Simulation summary

| Compound | Space group | experimental value | Method | Refractive index at 589 nm (along a) | Refractive index at 589 nm (along b) | Refractive index at 589 nm (along c) |
|---|---|---|---|---|---|---|
| BiOF | Pnma | BiOF (zavaritskite, P4/nmm): refractive index = 2.213 (at 589 nm, in the basal plane), refractive index = 2.213 (at 589 nm) | r²SCAN shifted to the HSE06 gap + SOC | 2.26 | 2.37 | 2.23 |